With r²SCAN+rVV10, we obtain for a single zirconium adatom at the B-type step edge, with its triangular microfacet, on ruthenium (0001) (remark: this method missed its lab check on barriers; the program warned about an electronic state; the slab's magnetism may be an artefact) an Ea for step descent by hopping (initial state at the upper step edge) of 0.976 eV, a ΔEES for the hopping mechanism, ETS(descent) − ETS(terrace) of 0.877 eV, an Ea for step descent by exchange (initial state at the upper step edge) of 0.671 eV and an excess energy of the exchange-descent transition state over the terrace-diffusion transition state of 0.572 eV.